First-principles data

Compound; Space group; System; Method; Result
tetragonal Pb3V2O7; I4/mmm; -; DFT (PBEsol); lowest optical phonon frequency at Γ (imaginary shown as negative) -26.46 1/cm
Co7Pd3; P3m1; -; MEAM (force field); lowest optical phonon frequency at Γ (imaginary shown as negative) 47.22 1/cm
rhombohedral BaCdC2O6; R-3m; -; DFT (PBEsol); "lowest optical phonon frequency at Γ (imaginary shown as negative) -117.1 1/cm; ⟨ε∞⟩ 3.081; direction-averaged n(0) 1.755; optical anisotropy Δn (ne − no) -0.220"
tetragonal CsKMgTe2; P-4m2; -; DFT (PBEsol); "lowest optical phonon frequency at Γ (imaginary shown as negative) 51.95 1/cm; ⟨ε∞⟩ 4.949; direction-averaged n(0) 2.225"
monoclinic InAl2AsP2; Cm; -; DFT (PBE); lowest optical phonon frequency at Γ (imaginary shown as negative) 79.45 1/cm
monoclinic ordered Ta0.6Nb0.4C; C2/m; -; PET-OMat-S (machine-learned potential); lowest optical phonon frequency at Γ (imaginary shown as negative) 101.5 1/cm
rutile (TiO2); -; +2.25% biaxial strain in the (001) plane, other dimensions held; WC; lowest optical phonon frequency at Γ (imaginary shown as negative) -124.1 1/cm
tetragonal Al2CoCu; P4/mmm; +2.4% uniaxial strain along [110]; DFT-LDA; lowest optical phonon frequency at Γ (imaginary shown as negative) 158.8 1/cm